Computed values

* clean W(110) surface, MoCl5 adsorbed on a full inhibitor layer of benzaldehyde (bound by benzaldehyde → C7H5O* + ½ H2; 2.0 per nm²), less one molecule per cell,, 1.48 nm² surface unit cell: r2SCAN+rVV10 shortest distance from the molecule's Cl to the surface's W 2.43 Å, shortest distance from the molecule's Mo to the surface's W 2.68 Å, height of the precursor's Mo above the undisturbed layer's top heavy atom -0.2 Å, net Bader charge of the adsorbed molecule -1.77 e
* bare WC(0001), ending in W, MoCl5 adsorbed on a full inhibitor layer of aniline (bound by aniline → C6H6N* + ½ H2; 3.4 per nm²), less one molecule per cell,, 0.88 nm² cell: r2SCAN+rVV10 shortest distance from the molecule's Cl to the surface's W 2.50 Å, height of the precursor's Mo above the undisturbed layer's top heavy atom 0.5 Å, net Bader charge of the adsorbed molecule -1.49 e